Formula	Symmetry	Case	Theory	Result
ZnGa6SiN8	Pm, No. 6	-	GFN1-xTB (tight binding)	mean atomic volume 12.7 Å3/atom
Ba2HfZrP4 (barium hafnium zirconium phosphide)	P4mm, No. 99	under biaxial strain of +1% in the (001) plane	DFT (PBEsol)	energy relative to the unstrained structure 2.501 meV per atom; mean in-plane stress (negative in compression) 1.477 GPa
monostrontium ruthenate (SrRuO3)	I4/mcm, No. 140	under uniaxial strain of +2.4% in the [100] direction, other dimensions fixed	SevenNet-0 (machine-learned potential)	energy relative to the unstrained structure 4.400 meV per atom; applied uniaxial stress (σ > 0 for tension) 4.605 GPa
CdSiAs2	Aem2	-	r2SCAN meta-GGA	mean atomic volume 24.2 Å3/atom